monoclinic Hg$_2$ZnSTe$_2$ in Cm, neutral Hg-on-Te antisite defect (Hg$_\text{Te}$) (site 3 of 4), 36-atom cell, from the pure elements | LDA (remark: doubtful: it includes the strain energy of another functional's geometry) | formation energy 1.3 eV